DFT results

Crystal & Space group & System & Method & Work function [eV] \\
\hline
Sc₂ZnN(101̄0) & P6₃/mmc & - & r2SCAN meta-GGA & 2.7 \\
TaCoB₂(410) & Pnma & treated as non-magnetic & r2SCAN meta-GGA & 4.5 \\
Co₄Zn(211) & I4/m & - & r2SCAN meta-GGA & 4.4 \\
CrB-type SrGe & Cmcm & (010) surface & r2SCAN meta-GGA & 1.9 \\